DFT results

When trigonal Sc2C(0001) on a cubic CaS(100) substrate is calculated with r²SCAN+rVV10, the shortest interatomic distance across the interface is 2.78 Å and the interface dipole is 2.07 eV.
When tetragonal LaOCl(001) on an α-GaGeTe(0001) substrate is calculated with r²SCAN+rVV10, the W_sep is 0.189 J m⁻², the shortest interatomic distance across the interface is 3.59 Å and the interface dipole is 0.0646 eV.
We ran r²SCAN with HSE06 band edges on the Cr/ZnS(110) metal-semiconductor junction (remark: this method failed a lab check: a barrier's change between two contacts on one III–V crystal; this method failed a lab check: a barrier's change between two nitrides or other such compounds on Si or Ge) and found that its electron Schottky barrier is 1.30 eV and its hole Schottky barrier is 2.05 eV.
When an Os(0001) coating on Ta-ended ε-Fe2N-structured Ta2N(0001) is calculated with r²SCAN+rVV10, the W_sep is 6.71 J m⁻², the work of adhesion (capped at twice the metal surface energy) is 6.71 J m⁻², the contact angle is 32.7 degrees and the interfacial distance is 2.20 Å.
When a Rh(001) coating on scheelite-structured HfGeO4(001) is calculated with r²SCAN+rVV10, the interfacial distance is 1.43 Å.
We ran r²SCAN+rVV10 with HSE06 band edges on Fm-3m Ag(100) on Pnma TlF3(010) (remark: this method failed a lab check: a barrier's change between two metals on one substrate) and found that its electron Schottky barrier is -0.895 eV and its hole Schottky barrier is 4.13 eV.
We ran r²SCAN+rVV10 with HSE06 band edges on Im-3m Fe(110) on P31c Ge3N4(10-10) (remark: this method failed a lab check: a barrier's change between two metals on one substrate) and found that its electron Schottky barrier is 1.36 eV and its hole Schottky barrier is 2.46 eV.
We ran r²SCAN+rVV10 on cubic BaF2(111) on an orthorhombic CsCuO(010) substrate, lattice match 4 and found that its W_sep is 0.258 J m⁻², its shortest interatomic distance across the interface is 2.74 Å and its interface dipole is 1.40 eV.